DFT results

formula	symmetry	system	theory	remark	result
CaAg2O4	I41/a	Ag vacancy, in equilibrium with the phases into which the crystal would decompose	r2SCAN with HSE06 band edges	-	ΔH_f (E_F = E_VBM + E_g/2) 3.06 eV
CaZnSbF	P4/nmm	(101) surface, ending in Sb over ZnF	r2SCAN meta-GGA	-	out-of-plane displacement of outer antimony atoms (positive away from the slab centre) 0.25 Å
HgCdTe2	P-4m2	Fe on Cd's site	r2SCAN+rVV10 with HSE06 band edges	-	E(+/0) - E_VBM 0.31 eV; E_CBM - E(+/0) 0.41 eV
luzonite-type In0.25Ga0.75N	-	Va(In)	r2SCAN with HSE06 band edges	-	N_unpaired (q = +3) 0.00; N_unpaired (q = +1) 0.00; N_unpaired (q = 0) 3; N_unpaired (q = -1) 2; N_unpaired (q = -2) 1
β-Ca2SiO4	P21/c	(001) surface, ending in CaO over O, from the bulk band edges	HSE06 hybrid DFT	-	E_vac − E_VBM 5.76 eV
InZn2AgTe4	I-42m	Zn(In), at the defect's most favorable μ limit	r2SCAN+rVV10 with HSE06 band edges	-	formation energy (charge +1, Fermi level at VBM) 1.31 eV; formation energy (charge 0, Fermi level at VBM) 0.70 eV; formation energy (charge -1, Fermi level at VBM) 0.76 eV
AgYTe2	P-421m	(101)-oriented surface, terminated by Te over AgTe, from the bulk band edges	r2SCAN+rVV10	-	E_vac − E_VBM 5.25 eV
polar orthorhombic zirconium oxide	-	Na(Zr)	r2SCAN with HSE06 band edges	further charges may be stable	E(0/−) - E_VBM 1.06 eV; E_CBM - E(0/−) 4.44 eV; E(−/3−) - E_VBM 1.40 eV; E_CBM - E(−/3−) 4.10 eV
WS2	P63/mmc	Ta migration by the interstitial mechanism, bulk 2H, charge 0, unpaired electrons: 5	HSE06 hybrid DFT	If the spin changes on the way, to 1 unpaired electrons, the barrier in r2SCAN could be as low as 1.19 eV; If the spin changes on the way, to 1 unpaired electrons, the barrier in HSE06 could be as low as 1.63 eV; If the spin changes on the way, to 3 unpaired electrons, the barrier in r2SCAN could be as low as 1.25 eV; If the spin changes on the way, to 3 unpaired electrons, the barrier in HSE06 could be as low as 1.65 eV	2D migration barrier in the (0 0 1) plane 2.25 eV
Ga2Mo2C	P63/mmc	(0001)-oriented surface, terminated by Ga over Mo	r2SCAN meta-GGA	-	out-of-plane displacement of outer gallium atoms (positive away from the slab centre) 0.03 Å
IrCr3	Pm-3n	(100)-oriented surface, terminated by Cr over Cr2Ir	r2SCAN meta-GGA	-	WF 3.99 eV
RuLaSi3	I4mm	(001)-oriented surface, terminated by La over Si	r2SCAN meta-GGA	-	WF 2.62 eV
strontium metasilicate (SrSiO3)	P212121	(001)-oriented surface, terminated by O over Sr	r2SCAN meta-GGA	-	γ_surf 0.60 J m⁻²
AlWO4	Cmmm	(010) surface, ending in O over AlWO2, from the bulk band edges	r2SCAN+U	-	E_vac − E_VBM 6.58 eV
NaMnGe2O6	C2/c	(110) surface, ending in O over MnO	r2SCAN+U	-	out-of-plane displacement of outer oxygen atoms (positive away from the slab centre) 0.04 Å
Co2CaAs2	I4/mmm	(101)-oriented surface, terminated by As over Co	r2SCAN meta-GGA	-	γ_surf 1.08 J m⁻²
ErO2H2Cl	P21/m	(10-1)-oriented surface, terminated by Cl (out of OCl) over Er, O (out of OCl) and H, from the bulk band edges	HSE06 hybrid DFT	4f levels left out	electron affinity χ 3.27 eV
Fe3Ba4Se10	P21/c	(010)-oriented surface, terminated by Se over a half layer of Fe, Se, Se, Ba, Ba and Fe	r2SCAN+rVV10	-	Fe magnetic moment (topmost sites, within atomic spheres) 3.34 Bohr magnetons
Ta2VC2	C2/m	(20-1) surface, ending in Ta2C2 over V	r2SCAN meta-GGA	-	γ_surf 2.18 J m⁻²
Al4Zn2Ca3	C2/m	(20-1)-oriented surface, terminated by a half layer of Ca over Zn	r2SCAN meta-GGA	-	γ_surf 0.97 J m⁻²
C4H9CuNO3	P21/c	-	r2SCAN+rVV10	-	overall nucleus-to-nucleus thickness of the 2D sheet 8.55 Å; center-to-center distance between adjacent layers in the bulk 8.17 Å; min. interlayer contact length 2.37 Å
GaPSeS3	P1	F(S), Wyck. 1a, frac. coords. 0.59 0.66 0.74, most defect-favoring growth limit	r2SCAN with HSE06 band edges	-	ΔH_f (E_F = E_VBM + E_g/2) 1.24 eV
Ca2TiO4	Pnma	F on O's site, site 8d at 0.16 0.54 0.28	r2SCAN with HSE06 band edges	-	E(+/0) - E_VBM 4.51 eV; E_CBM - E(+/0) 1.32 eV; E(0/−) - E_VBM 5.31 eV; E_CBM - E(0/−) 0.52 eV
FeCu5Y2Ba4O14	Cmmm	-	r2SCAN meta-GGA	-	formation energy from the elements -2.15 eV atom⁻¹
Ti3P-type Nb3Si	P42/n	neutral Nb vacancy, site 8g at 0.1 0.23 0.02, Nb-rich	r2SCAN meta-GGA	-	formation energy of the unrelaxed defect 3.47 eV; ΔM_tot 0.0 Bohr magnetons
enargite-type copper selenophosphate	-	Cr(Cu), Wyckoff site 2a, x = 0, y = 0.15, z = 0	r2SCAN with HSE06 band edges	-	N_unpaired (q = 0) 5
Ba2Sn3O8	C2/m	N on O's site, site 4i at 0.09 0 0.4	r2SCAN with HSE06 band edges	-	emission linewidth at 300 K for hole capture by the -1 charge state 0.56 eV
Mo0.25Sn0.75Ni3	Pmmn	random alloy	r2SCAN meta-GGA	-	energy of mixing 14.2 meV atom⁻¹; alloy interaction parameter 0.304 eV per shared site; density ρ 9.77 g cm⁻³; relative excess volume V^E/V_Vegard 0.0 %
Y6La5Ca	C2/m	(110)-oriented surface, terminated by Ca over Y	r2SCAN meta-GGA	-	WF 2.81 eV
majindeite (Mo3Mg2O8)	-	vacancy-mediated Mg self-diffusion, ion charge: 2, path: the easiest	HSE06 on a learned potential's paths	-	migration barrier 1.11 eV
L12 In3Y	-	(110)-oriented surface, terminated by a half layer of YIn over 2 In	r2SCAN meta-GGA	-	γ_surf 0.89 J m⁻²
Sc0.75Al0.25F3	R-3c	random alloy	r2SCAN meta-GGA	-	formation energy from the elements -4.15 eV atom⁻¹